Calculated properties

At the r²SCAN level, gold at the mercury position (Au_Hg) (site 1 of 4) in ordered Cd0.125Hg0.5Zn0.375Te (space group Cm, #8) (on 1 of 12 sublattice sites) shows a substitution energy E_sub of 0.6 eV.
At the r²SCAN+SOC level, copper at the gold position (Cu_Au) in Nb3Au2 (space group I4/mmm, #139) (on 1 of 10 sublattice sites) shows a substitution energy E_sub of 0.5 eV.
According to GGA-PBEsol, Bi substituting for S (site 1 of 2) in Cu2CdSiS3Te (space group Cm) (1 in 12) (remark: doubtful) has a substitution energy E_sub of 2.5 eV.
According to PET-OMat-S (machine-learned potential), palladium at the iridium position (Pd_Ir) in Cs2KIrBr6 (space group Fm-3m, #225) (on 1 of 4 sublattice sites) has a substitution energy E_sub of 0.1 eV.
At the MACE-MPA-0 (machine-learned potential) level, cadmium at the mercury position (Cd_Hg) (9-fold site) in CsHg (space group P-1, #2) (on 1 of 16 sublattice sites) shows a substitution energy E_sub of 0.4 eV.
According to vdW-DF3-opt1, barium at the lanthanum position (Ba_La) in LaRuPdSi2 (space group I-4m2, #119) (on 1 of 9 sublattice sites) has a substitution energy E_sub of 1.5 eV.
At the HSE level, niobium at the vanadium position (Nb_V) (site 1 of 2) in CaV3Sb4 (space group Fmmm, #69) (on 1 of 12 sublattice sites) shows a substitution energy E_sub of -0.1 eV.
At the r²SCAN+rVV10 level, nickel at the platinum position (Ni_Pt) in PtAg3 (space group P-6m2, #187) (on 1 of 9 sublattice sites) (remark: doubtful: it includes the strain energy of another functional's geometry) shows a substitution energy E_sub of 0.8 eV.
According to vdW-DF, tantalum at the indium position (Ta_In) in chalcopyrite silver indium sulfide (on 1 of 8 sublattice sites) (remark: doubtful: it includes the strain energy of another functional's geometry) has a substitution energy E_sub of 0.5 eV.
According to r²SCAN, phosphorus at the oxygen position (P_O) in rhombohedral barium bismuthate (space group R-3, #148) (on 1 of 18 sublattice sites) has a substitution energy E_sub of 5.1 eV.
According to r²SCAN+SOC, tin at the aluminum position (Sn_Al) in Co2AlSi2 (space group P-3m1, #164) (on 1 of 9 sublattice sites) has a substitution energy E_sub of 2.3 eV.
According to PET-MAD-S 1.6 (machine-learned potential), In substituting for Ge in L12 Ni3Ge (space group Pm-3m) (1 in 8) has a substitution energy E_sub of 0.9 eV.
At the PET-MAD-S 1.6 (machine-learned potential) level, platinum at the copper position (Pt_Cu) (next to 8 Cu and 4 Rh) in Rh2Cu5 (space group P-1, #2) (on 1 of 20 sublattice sites) shows a substitution energy E_sub of -0.3 eV.
At the LDA level, lead at the indium position (Pb_In) (site 2 of 3) in ordered In0.375Ga0.5Al0.125N (space group R3m, #160) (on 1 of 9 sublattice sites) (remark: doubtful: it includes the strain energy of another functional's geometry) shows a substitution energy E_sub of 2.2 eV.
At the PET-OMat-S+D3(BJ) (machine-learned potential) level, sulfur at the selenium position (S_Se) in P2Se (space group P21/m, #11) (on 1 of 8 sublattice sites) shows a substitution energy E_sub of -0.3 eV.
At the HSE level, Ag substituting for Nb in L12 NbRu3 (space group Pm-3m) (1 in 8) (remark: doubtful) shows a substitution energy E_sub of 4.0 eV.